Computed values

compound & symmetry & method & result \\
\hline
Tl4HoEr3S8 & R-3m & r2SCAN+rVV10 shifted to the HSE06 gap & ordinary refractive index at 589 nm 2.72; n$_{c}$(589 nm) 2.83 \\
Zr5TiIn3 & P63/mcm & DFT-r2SCAN & average volume per atom 22.0 Å³ per atom \\
Tl$_{2}$PbIn$_{2}$Br$_{6}$ & C2/m & r2SCAN + spin-orbit coupling & energy separation of the spin-split valence bands 0.00 meV; valence-band linear Rashba/Dresselhaus spin-splitting coefficient 0.00 eV Å; magnitude of the conduction-band spin splitting 0.00 meV; SOC-induced spin-splitting parameter α (conduction band) 0.00 eV Å \\
Tl2US3 & P21/m, no. 11 & r2SCAN+rVV10 & E_above_hull 15 meV atom⁻¹; E$_{coh}$ 4.46 eV per atom; D$_{calc}$ 7.38 g cm⁻³; ΔH$_{f}$ (incl. SOC) -1.091 eV per atom \\